compound, space group, system, method, calculated band-gap energy [eV]
WSeTe, P-3m1, "2D sheet, 1-layer-thick film", GLLB-SC, 2.0
Mg5Se2Te3, C2/m, "(100) face, d_slab = 18.3 Å", GGA-PBEsol, 1.1